DFT results

* orthorhombic CeAuAl (No. 62): r2SCAN Ce 5d projected DOS at the Fermi level (states/eV per Ce atom) 0.94, Ce 4f projected DOS at the Fermi level (states/eV per Ce atom) 0.85, Au 5d projected DOS at the Fermi level (states/eV per Au atom) 0.10, Al 3p projected DOS at the Fermi level (states/eV per Al atom) 0.71
* tetragonal ZnAu2SiTe4 (No. 121): r2SCAN+rVV10 lightness (L*) 66, CIE a* -2, CIELAB b* -4, CIELAB chroma C* 4
* triclinic MgFe3Cr2V(PO4)6 (No. 1): HSE06 computed E_gap 1.69 eV
* orthorhombic Ti2CrSi6 (No. 21): r2SCAN average Bader charge of Ti 1.23 e, average Bader charge of Cr 0.51 e, average Bader charge of Si -0.49 e
* orthorhombic TbPdGa2 (No. 63): r2SCAN bulk modulus K 108 GPa
* monoclinic Li4CoSiO6 (No. 5): r2SCAN+U average Bader charge of Li 0.90 e, average Bader charge of Co 1.64 e, average Bader charge of Si 3.31 e, average Bader charge of O -1.42 e
* tetragonal HfPdAu (No. 129): r2SCAN R(450 nm) 44 %, R(550 nm) 43 %, R(633 nm) 40 %, R(650 nm) 40 %
* monoclinic BiGaCl4 (No. 15): r2SCAN+rVV10 average Bader charge of Bi 1.74 e, average Bader charge of Ga 0.76 e, average Bader charge of Cl -0.62 e
* monoclinic Ba2CuZnMn2F14 (No. 15): r2SCAN+U formation energy per atom -3.07 eV/atom
* half-Heusler TiPtSn (F-43m): r2SCAN formation energy per atom -0.94 eV/atom
* La3NiSn3Ge2 (P-62m), 119Sn Mössbauer spectrum: r2SCAN tin isomer shift referenced to SnO2 or CaSnO3 2.13 mm/s, Sn quadrupole splitting 1.13 mm/s, Vzz(Sn) -12.4 ×10²¹ V/m², asymmetry parameter of the electric field gradient at Sn 0.79
* tetragonal ZrTaAs (No. 139): r2SCAN n(Zr 4d) per atom summed over filled states 3.2, centre of gravity of the occupied Zr 4d states with respect to the Fermi energy -2.64 eV, n(Ta 5d) per atom summed over filled states 4.1, centre of gravity of the occupied Ta 5d states with respect to the Fermi energy -2.75 eV, n(As 4s) per atom summed over filled states 1.5, centre of gravity of the occupied As 4s states with respect to the Fermi energy -12.60 eV
* tetragonal Ba2CuSe2I2 (No. 139): r2SCAN+rVV10 volume per atom 31.8 Å^3/atom
* orthorhombic La3Mg4Ge4 (No. 71): r2SCAN average Bader volume of La 24.3 Å³, average Bader volume of Mg 7.6 Å³, average Bader volume of Ge 40.0 Å³
* monoclinic Bi4Sb3Te (No. 6): r2SCAN+rVV10 Vzz(Te) 6.57 ×10²¹ V/m², asymmetry parameter of the electric field gradient at Te 0.55
* orthorhombic La5RuTe2 (No. 55), 99Ru Mössbauer resonance: r2SCAN+rVV10 Ru Mössbauer isomer shift with respect to ruthenium metal 0.28 mm/s, ruthenium nuclear quadrupole coupling e²Qq 1.22 mm/s, Vzz(Ru) 15.8 ×10²¹ V/m², asymmetry parameter of the electric field gradient at Ru 0.14